Computed values

3R β-indium sesquiselenide, in the unit cell of Sb₂Se₃
functional: PBE+D3(BJ)
remark: doubtful
density of states within about 0.2 eV of the Fermi level: 0.082 states/eV per atom

TaNb4N5 (Amm2)
functional: DFT-PBEsol
density of states within about 0.2 eV of the Fermi level: 0.112 states/eV per atom

MnFe5Co (Cm), +1.5% biaxial strain in the (100) plane
functional: DFT-PBEsol
density of states within about 0.2 eV of the Fermi level: 0.970 states/eV per atom
spin polarisation near the Fermi level: 41.85 %
largest spin moment on one atom: 2.433 μB

InAlO₃ (R3m)
functional: SCAN
remark: doubtful
density of states within about 0.2 eV of the Fermi level: 0.085 states/eV per atom

Ti₂Ta₂Co₅Ni (P4/mmm)
functional: DFT-PBE
density of states within about 0.2 eV of the Fermi level: 1.062 states/eV per atom
spin polarisation near the Fermi level: 7.56 %
largest spin moment on one atom: 1.023 μB

Ta₂Nb₂Si₃Ge (Pm), under biaxial strain of +1.5% in the (001) plane, other dimensions fixed
functional: PBEsol+SOC
density of states within about 0.2 eV of the Fermi level: 0.426 states/eV per atom

WMoIrPt (Pmm2), under uniaxial strain of +1% in the [001] direction
functional: SCAN
density of states within about 0.2 eV of the Fermi level: 0.432 states/eV per atom
mean Fermi velocity: 6.116 10⁵ m/s
energy relative to the unstrained cell: 2.565 meV/atom
uniaxial stress, positive in tension: 5.331 GPa

Ba₂Ru₂N₃F₃ (Fmm2)
functional: DFT (LDA)
density of states within about 0.2 eV of the Fermi level: 0.193 states/eV per atom